DFT results

compound, space group, case, method, remark, surface energy γ [J/m²]
PtIn, "C2/m, #12", (4 0 -1) surface plane, r2SCAN meta-GGA, -, 1.15
TiNi2Pt, P4/mmm, "(111) surface, no spin", r2SCAN meta-GGA, -, 2.13
Zr3As, P42/n, (001) surface, r2SCAN meta-GGA, -, 1.75
Nd2Ni2In, P4/mbm, "(301) surface, no spin", r2SCAN meta-GGA, -, 1.14
Ba12V4O19, "C2/m, #12", (1 1 1) surface plane, r2SCAN meta-GGA, -, 0.57
BaYScTe4, Pnma, (101) surface, r2SCAN meta-GGA, -, 0.57
LaSn, "Cmcm, #63", (1 0 1) surface plane, r2SCAN meta-GGA, -, 0.76
AlTaN2, "P3m1, #156", (10-10) surface plane, r2SCAN meta-GGA, -, 2.16
Ba12Cu10Zr11O39, "P-42m, #111", (0 0 1) surface plane, r2SCAN meta-GGA, -, 1.17
BaSrCaH4Br2, "P4/nmm, #129", (1 0 3) surface plane, r2SCAN meta-GGA, -, 0.35
Os5Pd2, "R-3m, #166", (0001) surface plane, r2SCAN meta-GGA, -, 1.37
fluorite-type nickel disilicide, -, "(1 1 1) surface plane, spin-restricted", DFT (PBEsol), -, 1.23
B2 TiRu, "Pm-3m, #221", (2 2 1) surface plane, r2SCAN meta-GGA, -, 3.08
lanthanum trialuminide, "P6_3/mmc, #194", (11-24) surface plane, r2SCAN meta-GGA, -, 1.03
Ta3VNi2, Fmm2, (110) surface, r2SCAN meta-GGA, -, 2.76
K6Cu3MnTa2Se4S8, Fddd, (001) surface, r2SCAN meta-GGA, -, 0.13
Re3TcGa2Al2Si4, P4mm, (100) surface, r2SCAN meta-GGA, -, 2.52
BaCoGa6, P4/mmm, (001) surface, r2SCAN meta-GGA, -, 0.92
P2O5, C2/c, (110) surface, r2SCAN meta-GGA, -, 0.64
RhZnAl2, "I4/mmm, #139", (1 1 6) surface plane, r2SCAN meta-GGA, -, 1.06
pyrochlore mercury pyroantimonate, -, (1 1 0) surface plane, r2SCAN meta-GGA, may be polar, 1.52
Sr2ZrTiN4, "P4mm, #99", (1 0 1) surface plane, r2SCAN meta-GGA, -, 1.32
CaInPTe, "P6_3mc, #186", (11-20) surface plane, r²SCAN+rVV10, -, 0.53
GaZr4N4, "P4mm, #99", (0 0 1) surface plane, r2SCAN meta-GGA, -, 0.75